Calculated properties

KSnBi [P63mc] / r2SCAN + spin-orbit coupling / hole-band spin splitting: 98 meV / CB spin splitting: 110 meV
Ac2GeBr2 [P-3m1] / r2SCAN+rVV10 / minimum Ac–Ge interatomic distance: 3.19 Å / minimum Ac–Br interatomic distance: 3.20 Å
Ru5Nb [Cmmm] / r2SCAN meta-GGA / shortest Ru–Ru bond length: 2.61 Å / minimum Nb–Ru interatomic distance: 2.70 Å
La2CuSiN [P21/m] / r2SCAN meta-GGA / principal EFG component Vzz at the N site: 0.67 ×10²¹ V/m² / EFG asymmetry parameter η at the N site: 0.24 / N quadrupolar coupling magnitude: 0.333 MHz / highest N NQR frequency: 0.270 MHz
MnBiCa2O6 [Cmc2_1] / r2SCAN+U / magnetic Curie temperature: 12 K / MFA critical temperature Tc: 17 K / TCW: 17 K / energy width of the spin-wave spectrum: 8.7 meV / spin-wave stiffness: 19 meV Å² / micromagnetic exchange stiffness: 0.11 pJ/m
ZnPtMnCr [F-43m] / r2SCAN meta-GGA / average atomic basin volume of chromium from Bader analysis: 11.9 Å³ / average atomic basin volume of manganese from Bader analysis: 11.4 Å³ / average atomic basin volume of platinum from Bader analysis: 21.6 Å³ / average atomic basin volume of zinc from Bader analysis: 12.0 Å³
Y3Cu9Zn2 [Immm] / r2SCAN meta-GGA / intensity reflection coefficient at 450 nm: 57 % / intensity reflection coefficient at 550 nm: 61 % / intensity reflection coefficient at 633 nm: 67 % / intensity reflection coefficient at 650 nm: 68 %
InRu5Y2Si2 [P4/mbm] / r2SCAN meta-GGA / imaginary part of the interband dielectric function at 0.5 eV: 44 / imaginary part of the interband dielectric function at 0.75 eV: 24 / imaginary part of the interband dielectric function at 1 eV: 22 / imaginary part of the interband dielectric function at 1.25 eV: 16 / imaginary part of the interband dielectric function at 1.5 eV: 15 / imaginary part of the interband dielectric function at 2 eV: 14
C26H20Eu2N4O18 [P-1] / r2SCAN+rVV10 / volume: 10.1 Å^3/atom
C18H28CoN14O2S2 [P-1] / r2SCAN+rVV10 / effective density of states in the valence band at 300 K: 5.1e+20 cm^-3 / energy separation to the next valence band of the same spin: 0.06 eV / magnitude of the VBM offset between spin channels: 0.46 eV
C2H8AgClN2O4 [P21/c] / r2SCAN+rVV10 / ratio of bulk modulus to shear modulus: 2.35 / longitudinal sound velocity vL: 3.61 km s⁻¹ / shear wave velocity: 1.88 km s⁻¹ / average sound speed v_avg: 2.10 km s⁻¹ / T_Debye: 300 K / minimum lattice thermal conductivity κ_min: 0.94 W/(m·K)
C6H4N6O8Pb3 [C2/c] / r2SCAN + spin-orbit coupling / hole-band spin splitting: 0.00 meV / k-linear spin-splitting coefficient of the valence band: 0.00 eV Å / CB spin splitting: 0.00 meV / CB spin-splitting coefficient α: 0.00 eV Å
Hf2Te3 [P-1] / r2SCAN+rVV10 / worst-axis ρ0λ: 71.7 ×10⁻¹⁶ Ω m²
NbMnSe4 [P2/m] / r2SCAN+rVV10 / Mn 3d electron count per atom (filled states): 5.3 / band center ε_3d − EF of occupied Mn states: -3.57 eV / Nb 4d electron count per atom (filled states): 3.9 / Se 4p electron count per atom (filled states): 4.4 / band center ε_4p − EF of occupied Se states: -3.18 eV
SrLaO2Br [Cmcm] / r2SCAN meta-GGA / average Bader charge of Sr: 1.59 e / average Bader charge of La: 2.02 e / average Bader charge of O: -1.38 e / average Bader charge of Br: -0.84 e
CdRa2O2Cl2 [C2/m] / r2SCAN+rVV10 / principal EFG component Vzz at the Ra site: 23.2 ×10²¹ V/m² / EFG asymmetry parameter η at the Ra site: 0.47 / principal EFG component Vzz at the Cd site: -36.3 ×10²¹ V/m² / EFG asymmetry parameter η at the Cd site: 0.02 / principal EFG component Vzz at the O site: 8.40 ×10²¹ V/m² / EFG asymmetry parameter η at the O site: 0.04